Computed values

With r²SCAN, we obtain for CaSc2ON2 in I4/mmm a total magnetic moment per atom of 0.00 μB per atom.
Calculations on U8O19 in P63/mcm with r2SCAN+U yield a maximum local magnetic moment of 1.70 Bohr magnetons, a J_s of 0.00 T and a ferromagnetic stabilization energy relative to the lowest competing magnetic order of -3 meV per magnetic atom.